Computed values

PBEsol run on Li3OsO4 (C2/m) (remark: not the ground state) finished: bulk elastic modulus = 70 GPa
optB88-vdW run on hexagonal HfTiAsP (P63mc, hexagonal) finished: electronic density of states near the Fermi level (within about 0.4 eV) = 0.366 states/eV per atom
PBEsol run on tetragonal Ta-Ru compound Ta5Ru3 (P4/mmm, tetragonal), niobium atom occupying a tantalum lattice site (site 3 of 3), 1 in 20 finished: electronic density of states near the Fermi level (within about 0.4 eV) = 0.978 states/eV per atom
r2SCAN run on ZrTiN2 (P-3m1) finished: electronic density of states near the Fermi level (within about 0.4 eV) = 0.332 states/eV per atom